Simulation summary

amorphous Ga2O3, O atom (bonded to 3 Ga; 2.67 Å from the defect) at an O vacancy with one H 2.4 Å away (charge -1; as H on metal; the missing O was bonded to 4 Ga; the metals nearest to the vacant site are Ga at 1.2 Å, Ga at 1.5 Å, Ga at 3.2 Å, Ga at 3.4 Å and Ga at 3.4 Å) by r2SCAN (remark: not checked against measurements; a learned potential made the glass; metals trap two of the electrons; without the cell's charged background, about 0.2 eV higher per unit of positive charge; with the core hole its sign may differ) => initial-state O 1s core-level binding energy shift relative to the O average in the defect-free film 0.74 eV, initial-state O 1s core-level shift (CLS) from the same atom's binding energy in the pristine structure 0.22 eV
N_O defect near the interface between amorphous HfO<sub>2</sub> and the amorphous InGa<sub>3</sub>Zn<sub>2</sub>O<sub>8</sub> beneath it, site with 2 Hf and 1 In neighbors in amorphous InGa<sub>3</sub>Zn<sub>2</sub>O<sub>8</sub>, 0.1 Å away from interface 1 by TASK (remark: one site in one model; one charge is only metastable; the glass itself may hold the carrier; includes a wider rearrangement of the stack; not converged with the cell's size; its depth differs with its charge; the same calculation in HSE06 missed its lab check) => defect level (+2/+1) above E<sub>V</sub> of a-InGa<sub>3</sub>Zn<sub>2</sub>O<sub>8</sub> 2.73 eV